Simulation summary

HSE06 hybrid DFT gives trigonal zinc cadmium selenide ZnCd$_5$Se$_6$ (space group P31m) (remark: doubtful: it includes the strain energy of another functional's geometry) a formation energy referenced to the P63mc phases of CdSe and ZnSe of 4.365 meV atom⁻¹.